DFT results

- Li3Pd4Pb (I4/mmm): r2SCAN ΔH_f -0.43 eV per atom
- Hf(BO3)F (Pmma): HSE06 ΔH_f -3.22 eV per atom
- TmAg2SbS4 (P2): r2SCAN ΔH_f -0.87 eV per atom
- Sr3GaN3 (P63/m): r2SCAN ΔH_f -0.81 eV per atom
- SrYbPbH2 (I4mm): r2SCAN ΔH_f -0.71 eV per atom
- Zn2GeMo2O8 (P6_3cm): r2SCAN ΔH_f -1.92 eV per atom
- Y2CoTe6 (Amm2): r2SCAN+rVV10 ΔH_f -0.83 eV per atom
- Tl4InBrCl4 (R-3m): r2SCAN+rVV10 ΔH_f -1.11 eV per atom
- CdTi3N2 (P63/mmc): r2SCAN ΔH_f -1.38 eV per atom
- CeNiP (P6_3/mmc): r2SCAN ΔH_f -1.28 eV per atom
- ZnGa2Se4 (P2_1/m): r2SCAN+rVV10 ΔH_f -0.68 eV per atom
- KCON (R-3c): r2SCAN ΔH_f -1.14 eV per atom